First-principles data

We ran rev-vdW-DF2 on the reaction Si3H8* + Cl* → SiH3SiH2SiH2* + HCl* on Si-terminated Mo3Si(110) precovered with 8.9 Cl per nm² (1.35 nm² cell) (remark: this method missed its lab check on clean surfaces' barriers; the surface itself rearranges; the layer rearranges into a higher form than its reference, and a lower one may exist; an adsorbed state may be short-lived; the barrier may be too high, as the path starts above the reactants' lowest state) and found that its reverse reaction barrier with respect to separately adsorbed products is 3.16 eV.
We ran LAK on r2SCAN geometries on a Zn atom (bonded to 4 O; 3.85 Å from the defect) at an O vacancy holding two H (charge 0; as two H on metals; the missing O was bonded to 2 Ga and 1 Zn; nearest metals Zn at 1.7 Å, Ga at 2.3 Å, Ga at 2.3 Å, Zn at 3.4 Å and Ga at 3.4 Å) in amorphous Ga-Zn mixed oxide with a molar Ga-to-Zn ratio of 1:2 (remark: such values missed their lab check; a learned potential made the glass) and found that its ⁶⁷Zn quadrupolar coupling constant C_Q is 29.3 MHz.
When gallium on the hafnium site near the interface of a-HfO₂ on a-In₃GaZn₂O₈ (1.9 Å into the amorphous HfO2 from interface 1, at a site bonded to 8 O) is calculated with HSE06 hybrid DFT (remark: one site in one model; includes a wider rearrangement of the stack; involves a charge at which the stack's own anions bond to each other; not converged with the cell's size; this method missed its lab check), the E(+1/-1) − E_V, with E_V of amorphous In₃GaZn₂O₈ is 1.38 eV, the E_c − E(+1/-1), amorphous In₃GaZn₂O₈ is 0.89 eV, the E(+1/-1) − E_V, with E_V of amorphous HfO₂ is 1.81 eV and the E_c − E(+1/-1), amorphous HfO₂ is 3.74 eV.
When a Si atom (bonded to 3 C and Cl) of intact adsorbed SiMe3Cl on (001) facet of monoclinic-phase HfO₂, fluorinated to 7.6 bridging F per nm² (coverage 0.95 per nm²) is calculated with PBEsol ΔSCF on r2SCAN+rVV10 geometries (remark: not checked against measurements; one of several forms of this termination; the surface is metastable, as it has a lower form; at best metastable, as a reacted form is lower), the Si 2p3/2 binding energy minus that of Si bonded to 3 C and one Cl in Si(CH3)3Cl gas is 0.17 eV.
We ran HSE06-D3(BJ)//r2SCAN+rVV10 on the etch step (*O)2SiF2 + HF(g) + HF(g) → (*O)SiF3 + *OH + HF(g) (HF breaking the Si-O back bond, with a second HF as the proton's relay; once the site has reacted with 1 HF) on amorphous SiO₂ with a surface concentration of 1.4 free –OH sites/nm² (at the Si that starts bonded to F at 1.58, F at 1.58, O at 1.59 and O at 1.61 Å, whose 1.59 Å bond breaks, 1.45 nm² cell) (remark: one patch of a glass that a learned potential made; one site of one small amorphous model; the surface is metastable, as it has a lower form) and found that its calculated thin-slab energy gap before the reaction step, taking surface states into account is 7.12 eV, its slab HOMO energy vs. vacuum before the reaction step is -9.14 eV and its E_LUMO (slab, before reaction, vs. vacuum) is -2.01 eV.
We ran r2SCAN+rVV10 on the band of the skeletal bend at CH bonded to two C and Ru (mixed with the antisymmetric Ru-C stretch of CH bonded to two C and Ru; 3 modes per cell) at the reacting site after the step RuCp2 → C10H9Ru* + H* (RuCp2 dissociates at a C-H bond of a ring) on O/Ru(0001) at θ = 1/4 ML, hcp hollow sites, (2×2) (1.0 nm² cell) (remark: the product may have lower forms) and found that its contribution of the assigned motion to the band is 58 %.
We ran PBEsol ΔSCF on HSE06 geometries on a Si atom (bonded to 3 O at 1.64 to 1.65 Å and 1 Si at 2.48 Å; 1.4 Å from the defect's centre; 5.4 Å into the amorphous SiO2 from the interface at the C face (000-1) of 4H-SiC) at an O vacancy (charge 0; 4.3 Å into the amorphous SiO2 from the interface at the C face (000-1) of 4H-SiC) in a stack of nitrided SiO2 on the polar faces of 4H-SiC (remark: atoms' shifts narrowly missed their lab check; one small model of the interface; the frozen core made Si's shifts 12% too large in test molecules) and found that its Si 2p core-level shift relative to the same atom in the defect-free structure is -0.61 eV, its Si 2p core-level shift in the initial-state approximation, with respect to the same atom in the absence of the defect is -0.09 eV and its ΔE_B^final(Si 2p), screening term only, vs. the same atom without the defect is -0.52 eV.
When the gas-phase reaction [Ga(SiH3)3]2 → 2 Ga(SiH3)3 is calculated with ωB97M-V//PBE0-D3(BJ) (remark: not checked against measurements), the ΔG (298 K, 1 bar) is 31 kJ mol⁻¹, the ΔG (500 K, 1 bar) is -9 kJ mol⁻¹ and the ΔG (700 K, 1 bar) is -48 kJ mol⁻¹.
We ran TASK on a silicon vacancy (V_Si) in the vicinity of the Si(001)-Si₄O₅N₂ interface (0.6 Å into the Si from interface 2, at a site bonded to 2 O + 2 Si) (remark: one site in one model; a nearby site is lower; a lower state of another sort isn't counted; the defect moves or rebonds away from this site; includes a wider rearrangement of the stack; its rebonding leaves an atom further out short of a bond; the same calculation in HSE06 missed its lab check) and found that its U_eff = E(q+1) + E(q−1) − 2E(q) at q = -1 is -0.40 eV.
We ran RPBE on Si dangling bond back-bonded to two Si and one O near the HfO₂/Si(001) interface (0.6 Å into the Si from interface 2, the lower (001) face of Si against HfO2, total charge 0, reaction: Si• + HF → Si-F + H) (remark: one path at one site in one model; not checked against measurements) and found that its ΔE(∞), reactants and products each at infinite separation is 0.12 eV.
We ran LAK on r2SCAN geometries on a Zn atom (bonded to 4 O; 3.20 Å from the defect) at two interstitial H from a split H2 (charge 0; as one H on metal and a hydroxyl; the metals nearest to either H are Zn at 1.7 Å, Zn at 1.8 Å, Ga at 2.3 Å, Zn at 2.5 Å and In at 2.7 Å) in amorphous phase of In-Ga-Zn-O with 1:3:6 cation stoichiometry (remark: such values missed their lab check; a learned potential made the glass; the sign means little, as η is near 1) and found that its ⁶⁷Zn quadrupolar coupling constant C_Q is -14.7 MHz.
We ran r2SCAN+rVV10 on EtSH adsorbed on GaAs(110), with one OH on each top Ga and one H on each top As (coverage 0.74 per nm², reacted: split into C2H5S (on Ga) and H (on O), 1 S-H bond opened) (remark: not checked against measurements; the surface is metastable, as it has a lower form; other products may be lower) and found that its reactive adsorption energy from the gas (negative if exothermic) is -0.72 eV.
When Tc on Ga's site in beta-Ga2O3 in C2/m (charge +2, spin 1, on the Ga site with 6 O at a mean 2.00 Å, about C1 symmetry, nucleus: Ga with 4 O at 1.81 to 1.93 Å, 3.4 Å from the atom with the most spin) is calculated with DD-PBE0 on HSE06 geometries (remark: the isotropic part lacks core polarization), the A_iso(⁶⁹Ga) is 24.6 MHz and the ⁶⁹Ga anisotropic hyperfine parameter b (A∥ = a + 2b) is 2.14 MHz.
When the reaction HF(g) → HF(surface, split or whole) on AlN(0001), with three F for every four top Al atoms, after adsorbing 2.0 HF per nm² (1.00 nm² cell) is calculated with HSE06//r2SCAN+rVV10 (remark: not checked against measurements; a rebuilt layer, which a real surface needn't reach; the polar slab has an unscreened field), the integral reaction energy at this coverage, averaged from zero coverage is -1.83 eV and the incremental reaction energy, averaged from 1.0 per nm² up to this coverage is -2.14 eV.
When the elementary step Al(CH₃)₃* → Al(CH₃)₂* + CH₃* on Rh(111) at an Cl precoverage of 6.0 nm⁻² (1.01 nm² cell) is calculated with optB88-vdW//rev-vdW-DF2 (remark: the same calculation in rev-vdW-DF2 missed its lab check on clean surfaces' barriers; the layer rearranges into a higher form than its reference, and a lower one may exist; any barrier to entering the layer is left out), the apparent activation energy relative to the gas-phase reactant is -1.55 eV.
When the etch step (*N)2(*NH)SiH + HF(g) + HF(g) → (*N)(*NH)SiHF + *NH + HF(g) (HF breaking the Si-N back bond (to *N), with a second HF as the proton's relay) on β-Si₃N₄(0001) surface with 6.0 Si-H and 6.0 NH groups per nm² (1.50 nm² cell) is calculated with HSE06-D3(BJ)//r2SCAN+rVV10 with a ωB97M-V cluster correction (remark: not checked against measurements; a better way to the gas may need less), the energy required to desorb the volatile reaction product is 0.35 eV.